* low quartz (silica), C(O)–N(O) complex, lowest formation energy configuration for each q: r²SCAN (remark: not checked against measurements) ε(+/0) − Ev 2.59 eV
* CH on Se's site in free-standing monolayer 1T-HfSe2: r2SCAN+rVV10 (remark: depends on the cell's size; the carrier is lower when delocalised; such values missed their lab check) ε(+/0) − Ev -0.49 eV, Ec − ε(+/0) 1.45 eV, absolute (+1/0) transition level (vacuum level = 0) -6.39 eV
* silicon, Au(Si)–Fe(i) complex, lowest formation energy configuration for each q: HSE06 (remark: the spin is unsure) ε(+/0) − Ev 0.41 eV, pressure coefficient of ε(+1/0) − EV -1 meV/GPa, shift per unit pressure of the (+1/0) trap depth measured from the conduction band edge, EC − ET -16 meV/GPa
* ruthenium interstitial in amorphous AlN, cell average, taking the minimum-energy configuration from each cell: PBEsol on r2SCAN geometries (remark: not checked against measurements; a learned potential made the glass; charge or spin leaves the guest in some cells; inside a band) ε(3+/2+) − Ev -0.03 eV